Calculated properties

Formula; Symmetry; System; Functional; Remark; Result
the gas-phase dissociative electron attachment e⁻ + Hguan → (CH3)2NC(NH)NCH(CH3)2 + iPr⁻; -; parent molecule: N,N'-diisopropyl-N'',N''-dimethylguanidine; ωB97M-V//ωB97X-D3(BJ); not checked against measurements; thermochemical threshold at 0 K 3.62 eV
titanium-doped wurtzite Al0.67Sc0.33N (12.5% of the cation sites) with 4.17% compensating cation vacancies; -; stress-free, one quasi-random Al24Sc16Ti6N48 cell, single domain; DFT-r2SCAN; not checked against measurements; "33 component of the piezoelectric stress tensor e 3.39 C/m2; 31 component of the piezoelectric stress tensor e -0.59 C/m2; 15 component of the piezoelectric stress tensor e -0.10 C/m2; effective piezoelectric stress coefficient e31,f of a clamped film -3.57 C/m2"
one Li atom on a free-standing h-BN monolayer with a four-atom vacancy (one B atom plus its three nearest neighbors removed); -; -; r²SCAN+rVV10; "not checked against measurements; the atom falls into the opening, which then holds it; leaving the opening costs more"; Eb for penetration through the sheet, from the landing site 0.00 eV
Al5Mo; #167; off-center Cl on the Al site, the 18e Al site; DFT-r2SCAN; not checked against measurements; "E_f − E_f,min for Cl sites, Al-rich limit bounded by zero native defect formation energy 1.05 eV; E_f − E_f,min for Cl sites, Mo-rich limit bounded by zero native defect formation energy 0.00 eV; formation energy relative to the most stable Cl site, at the midpoint of the chemical potential range 0.00 eV"
unfunctionalized Cu2O(111); -; ordered monolayer of the thiol C4H10S (R-SH → RS* + H*, R = butyl, H* on a surface anion), 4.84 molecules per nm², 3 per cell; rev-vdW-DF2; "this kind of calculation missed its lab check; a non-stoichiometric surface may be more stable; the molecules pull a cation off the surface, and may etch it"; SAM thickness (uncoated surface's top atom to molecules' top atom, H atoms excluded) 6.1 angstrom
amorphous Si3N4 with 4.3 NH2 and 4.3 NH per nm²; -; etch step (*N)3SiF + H2O(g) → (*N)2SiF(OH) + *NH (H2O breaking the Si-N back bond), at a site where one Si atom starts bonded to F at 1.59, N at 1.73, N at 1.76, N at 1.78 Å, 1.16 nm² cell; HSE06-D3(BJ)//r²SCAN+rVV10; "r2SCAN+rVV10 missed its lab check on barriers; its edge-sharing tetrahedra may be unusually reactive; one patch of a glass that a learned potential made; one site of one small amorphous model; the surface is metastable, as it has a lower form"; "reaction barrier with respect to the adsorbed reactant 1.06 eV; energy of the transition state relative to the isolated reactants 0.43 eV; reverse activation barrier, Ea,rev 1.98 eV"
gaseous GaH(NH2)2; -; name: diamidohydridogallium; CCSD(T)//ωB97X-D3(BJ); not checked against measurements; adiabatic ionization potential 8.98 eV
single Ta adatom on bare wurtzite ZnO(10-10); -; including any reaction with the surface; HSE06+D3(BJ)//r²SCAN+rVV10; "the same calculation in r2SCAN+rVV10 missed its lab check; it reacts with the surface, and a lower structure may well be missing"; energy gain on adsorption of an isolated atom, E(slab) + E(free atom) − E(adatom/slab) 7.40 eV
amorphous In-Ga-Zn-O (In:Ga:Zn = 2:1:1); -; In atom (bonded to 6 O at 2.06 to 2.21 Å), defect-free, quenched sample 4; r²SCAN with semicore states; "such values missed their lab check, which had only other elements; a learned potential made the glass"; C_Q(¹¹⁵In) -156 MHz
H at an interstitial site in amorphous In-Ga-Zn oxide (In:Ga:Zn = 1:4:1 at. ratio); -; -; HISS; "a learned potential made the glass; not checked against measurements; some of its traps are shallow in r2SCAN, and may ionise in a larger cell"; SD over sites of E(OH beside 2 trapped e⁻) − E(hydride) at q = -1 0.59 eV
C_N at the 180° (11-20) domain wall in wurtzite AlN; -; the armchair inversion boundary, charge -1, one defect per 107 Å² of wall, wall moving held flat; r²SCAN+rVV10; not checked against measurements; pristine-wall migration barrier for the same area of wall 2.042 eV
amorphous In-Ga mixed oxide with a molar In-to-Ga ratio of 3:1; -; "In atom (bonded to 5 O; 2.98 Å from the defect) at an O vacancy holding one H (charge -1; as H on metal; the missing O was bonded to 3 In and 1 Ga; nearest metals Ga at 1.3 Å, In at 1.7 Å, In at 2.6 Å, In at 2.6 Å and In at 3.7 Å)"; LAK on r²SCAN geometries; "such values missed their lab check, which had only other elements; a learned potential made the glass; metals trap two of the electrons, and in HSE06 such forms are almost never as stable as charge +1"; C_Q(¹¹⁵In) 371 MHz
TiN(111) terminated by a full O overlayer where the next N plane would sit, with one H per three O; -; MoF6 adsorbed, 0.93 nm² cell; r²SCAN+rVV10; "not checked against measurements; includes a rearrangement of the surface"; E_ads of the molecule (negative = bound) -2.12 eV
Mo(CO)6 on a-SiO2 with 2.1 OSiMe3 and 2.1 OH per nm²; -; coverage 0.69 per nm², intact; r²SCAN+rVV10; "one small patch, and a learned potential made the glass; the surface is metastable, as it has a lower form"; "Q_Bader(adsorbate), net -0.03 e; vacuum level shift upon adsorption 0.22 eV"
gas-phase reaction La(OtBu)3 → La(OtBu)2 + OtBu; -; -; PBE0-D3(BJ); -; "r(La-O), leaving ligand, reactant geometry 2.140 angstrom; overall Wiberg-Mayer bond order between the leaving ligand and the rest of the complex 1.01; k_rel (relaxed force constant) of the bond undergoing dissociation 230 N/m; q_Bader(leaving ligand) in the reactant -0.71 e; De (frozen fragment geometries) 456 kJ mol⁻¹"
InGaZnO4; P2/m; Li on Zn's site next to N on O's site, with its cations ordered, in its lowest form at each charge; DFT-HSE06; "the supercell may bias an open shell's anisotropy; not checked against measurements"; "formation enthalpy change ΔHf of the defect (q = +3, EF = E_VBM) at -1.5% hydrostatic volumetric strain 215 meV; formation enthalpy change ΔHf of the defect (q = +3, EF = E_VBM) at +1.5% hydrostatic volumetric strain -225 meV; formation energy at -2% (001) biaxial strain relative to the unstrained crystal, charge state +3, Fermi level at the valence band maximum -46 meV; formation energy at +2% (001) biaxial strain relative to the unstrained crystal, charge state +3, Fermi level at the valence band maximum -172 meV; ΔEf (q = +3, EF = E_VBM) at -1% strain under uniaxial stress along [100] 50 meV; ΔEf (q = +3, EF = E_VBM) at +1% strain under uniaxial stress along [100] -58 meV"